Simulation summary

[r2SCAN] amorphous form of InGaZnO4, O atom (bonded to 2 Ga and 1 Zn; 3.05 Å from the defect) at an O vacancy (charge 0; the missing O was bonded to 2 In and 2 Zn; nearest metals In at 1.7 Å, Zn at 1.8 Å, In at 2.4 Å, Ga at 3.0 Å and Zn at 3.5 Å) (remark: such values missed their lab check; a learned potential made the glass; includes a lasting rearrangement of the glass): quadrupole coupling C_Q of ¹⁷O = 4.37 MHz, field-gradient asymmetry η = 0.75